Computed values

- wurtzite AlN (P63mc), Ca on Al's site next to Zn on Al's site, charge +1, spin 3/2, about Cs symmetry, nucleus: Ca with 5 N at 2.19 to 2.74 Å, part of the defect, 2.22 Å from the atom with the most spin: HSE06 (remark: a state with opposed spins is lower; the ground state is unsure; the isotropic part lacks core polarization) a_iso for calcium-43 -22.3 MHz, anisotropic ⁴³Ca hyperfine constant b (A∥ = a + 2b) 2.50 MHz